Simulation summary

WTa in Cmmm, (100) surface, 12.8 Å film by DFT-PBE → work function 4.00 eV
CoNiGeSi in P21/m, (010) surface, 9.8 Å film by DFT-PBEsol → work function 4.67 eV
MgCuAl<sub>2</sub>, (001) film, film thickness ~7 Å by DFT-PBEsol → work function 3.93 eV
PtNiSi<sub>2</sub> in P4mm, tetragonal, (110) facet, 4.6 Å slab by DFT-PBE → work function 4.96 eV
MoAl<sub>5</sub> in P6<sub>3</sub>22, hexagonal, (10-10) facet, 12.7 Å slab by DFT (r2SCAN) → work function 4.10 eV
gamma-MoC in P-6m2, (11-20) surface, 10.2 Å film by DFT-PBE → work function 4.22 eV [lab value: MoC (phase not stated): work function = 3.8 eV]
GeSb2Se4, Bi substituting for Sb (site 2 of 2) in a sheet, 1 in 8 by DFT-PBEsol (remark: doubtful) → work function 5.65 eV
HfPdSi, (001) film, approx. thickness 11 Å, Ni instead of the outermost Si by DFT-PBEsol → work function 3.76 eV